Computed values

r²SCAN gives Mg on Al's site next to interstitial H in wurtzite AlN (P63mc) (net spin 1 μB at charge +1 and 0 μB at charge 0) (remark: one charge would lose its carrier to a band; this method missed its lab check) a transition level ε(+1/0) measured from the VBM of -0.19 eV and a transition level ε(+1/0) measured down from the CBM of 5.10 eV.

r2SCAN+rVV10 predicts that a nearest-neighbor N_Se–N_Se pair on opposite sides of a free-standing 2H-MoSe2 monolayer (remark: such values missed their lab check) has a transition level ε(0/-1) measured from the VBM of 1.38 eV, a transition level ε(0/-1) measured down from the CBM of 0.19 eV, a Fermi-level position of the 0/-1 charge-state transition, with the vacuum level as zero of -4.20 eV, a transition level ε(-1/-2) measured from the VBM of 1.56 eV, a transition level ε(-1/-2) measured down from the CBM of 0.01 eV and a Fermi-level position of the -1/-2 charge-state transition, with the vacuum level as zero of -4.02 eV.

DD-r2SCAN gives a silicon–carbon divacancy (V_Si–V_C) in 4H-silicon carbide (in its lowest form at each charge) (remark: the spin is unsure; its two charges lie on unlike sites or axes; not checked against measurements) a transition level ε(+1/0) measured from the VBM of 1.31 eV, a pressure coefficient of the (+1/0) transition level relative to the valence band maximum of -11 meV/GPa and a pressure coefficient of the energy separation from the (+1/0) level up to the CBM of 14 meV/GPa.

DD-r2SCAN predicts that Ca on Ga's site next to a vacancy of Ga in wurtzite GaN (P63mc) (net spin 2 μB at charge -2 and 1 μB at charge -3) (remark: one charge is never the lowest (negative U); the pair isn't bound at some charges) has a transition level ε(-2/-3) measured from the VBM of 2.34 eV and a transition level ε(-2/-3) measured down from the CBM of 1.35 eV.

DD-r2SCAN gives a Fe-on-Mg substitution (Fe_Mg) in rock-salt magnesium oxide (net spin 5 μB at charge +1 and 4 μB at charge 0) a transition level ε(+1/0) measured from the VBM of 4.14 eV and a transition level ε(+1/0) measured down from the CBM of 4.48 eV.

HSE06 gives the Sb-C pair (Sb_Si–C_Si) in c-silicon (net spin 1 μB at charge 0 and 0 μB at charge -1) a transition level ε(0/-1) measured from the VBM of 1.12 eV and a transition level ε(0/-1) measured down from the CBM of 0.02 eV.

HISS predicts that an Al-on-Sn substitution (Al_Sn) in cassiterite (tin dioxide) (net spin 1 μB at charge 0 and 0 μB at charge -1) (remark: this method missed its lab check) has a transition level ε(0/-1) measured from the VBM of 1.42 eV and a transition level ε(0/-1) measured down from the CBM of 2.63 eV.

DD-r2SCAN gives an O interstitial (O_i) in polar orthorhombic hafnium oxide (Pca21) (net spin 1 μB at charge +1 and 0 μB at charge 0) (remark: one charge is never the lowest (negative U)) a transition level ε(+1/0) measured from the VBM of 1.14 eV and a transition level ε(+1/0) measured down from the CBM of 5.74 eV.

DD-r2SCAN predicts that the Ti vacancy (V_Ti) in antiferrodistortive strontium titanate (net spin 1 μB at charge -1 and 0 μB at charge -2, in a metastable form at charge -1) (remark: one charge is never the lowest (negative U); depends on the cell's size; the host itself traps this carrier about as well; may include a distortion of the host itself) has a transition level ε(-1/-2) measured from the VBM of 0.72 eV and a transition level ε(-1/-2) measured down from the CBM of 3.03 eV.

r²SCAN predicts that the Nb-La pair (Nb_Zr–La_Zr) in monoclinic zirconia (in its lowest form at each charge) (remark: the pair may not be bound; not checked against measurements) has a transition level ε(-1/-2) measured from the VBM of 3.89 eV, a pressure coefficient of the (-1/-2) transition level relative to the valence band maximum of 30 meV/GPa and a pressure coefficient of the energy separation from the (-1/-2) level up to the CBM of -29 meV/GPa.

r2SCAN+rVV10 with HSE06 band edges predicts that an Au-on-In substitution (Au_In) in cubic In3AlAs4 (P-43m) (an ordered alloy) (remark: spin-orbit coupling matters here, and is left out; less sure for a partly filled d or f shell; a charge may not be stable) has a transition level ε(-1/-2) measured from the VBM of 1.02 eV and a transition level ε(-1/-2) measured down from the CBM of 0.02 eV.

HSE06 predicts that Y on Al's site next to Zr on Al's site in α-Al2O3 (R-3c) (in its lowest form at each charge) (remark: its two charges lie on unlike sites or axes; not checked against measurements) has a transition level ε(0/-1) measured from the VBM of 6.94 eV, a pressure coefficient of the (0/-1) transition level relative to the valence band maximum of 21 meV/GPa and a pressure coefficient of the energy separation from the (0/-1) level up to the CBM of 30 meV/GPa.